{"formula": "InGaZnO₄ (amorphous, low density, 5.53 g/cm³)", "case": "H atom (neighbours Ga at 1.63 Å (which has 3 O), Zn at 1.73 Å (2 O); nearest O at 2.49 and 2.73 Å) at an O vacancy holding two H (charge 0; as two H on metals; the missing O was bonded to 1 Ga and 2 Zn; nearest metals Zn at 1.7 Å, Ga at 2.2 Å, Zn at 2.6 Å, Zn at 3.3 Å and Ga at 3.7 Å)", "xc": "LAK on r2SCAN geometries", "remark": "such values missed their lab check, which had only other elements; a learned potential made the glass; includes a lasting rearrangement of the glass", "C_Q(²H) [MHz]": 0.082, "electric-field-gradient (EFG) asymmetry η": 0.26}
{"formula": "amorphous SiO2 with 4.1 OH per nm², carrying the product of O-H* + RuCp2 → O-Ru(C5H5)* + CpH", "case": "reaction Ru(C5H5)* + H2 → RuH* + CpH, 1.45 nm² cell", "xc": "rev-vdW-DF2//r2SCAN+rVV10", "remark": "not checked against measurements; one patch of a glass that a learned potential made; the precursor's own reaction is doubtful; the slab has a lower form", "energy of the adsorbed products relative to the separated reactants [eV]": 0.09, "reaction energy from the separated reactants to the separated products [eV]": 4.14, "E(separated products) − E(separated reactants), with the surface annealed [eV]": 2.95, "ΔE_des (gaseous product) [eV]": 4.05}
{"formula": "uncovered (0001) face of ruthenium", "case": "band of the symmetric N-C stretch of CH3 bonded to N (mixed with the rock of CH3 bonded to N; one mode per cell) at the reacting site before the step NMe2* + H* → HNMe2 (earlier: HNMe2 dissociates at a bond to H), lateral cell size 1.0 nm²", "xc": "rev-vdW-DF2", "average interatomic distance in the bonds that stretch [Å]": 1.468}
{"formula": "Mo", "sg": "Im-3m", "case": "solute Co on the (110) surface, unreconstructed, with the step along [1-11], on the vicinal (5 4 -1) surface with terraces 11.5 Å wide, one Co per 8.1 Å of step, relative to Co in place of a top-layer Mo atom in the terrace's middle", "xc": "DFT (PBEsol)", "remark": "not checked against measurements", "E_site (solute replacing Mo at the step edge) [eV]": -0.31, "site energy of the solute embedded in the lower terrace in place of a top-layer molybdenum atom at the step foot [eV]": 0.47, "site energy as a step-attached adatom (extra Mo atom referenced to the bulk) [eV]": -0.02, "energy of the terrace adatom site, with the extra Mo atom at its bulk chemical potential [eV]": 0.46}
{"formula": "surface-hydroxylated m-HfO₂(-111) (2.3 OH_t and 2.3 OH_br per nm²)", "case": "C atom (in C6H18HfN3; bonded to 3 H and N; one of 6 alike) of the adsorbed product of the step O-H* + HfCp(NMe2)3 → O-Hf(NMe2)3* + CpH, surface concentration Γ = 0.76 nm⁻²", "xc": "r2SCAN ΔSCF on r2SCAN+rVV10 geometries", "remark": "its lab check passed, but had no case like this; the product may have lower forms", "E_B(C 1s) (adsorbate-free surface E_vac = 0, calibrated to one experimental line) [eV]": 290.73}
{"formula": "H-terminated Si(111) surface, one H atop each top Si atom, after F substitution of 0.9 H nm⁻²", "case": "lateral cell area of 1.15 nm²", "xc": "r2SCAN+rVV10", "q_F from Bader charge analysis, averaged over added F with 1 Si in the first coordination shell [e]": -0.88, "average F-Si distance for added F with 1 bonded Si neighbors [Å]": 1.617}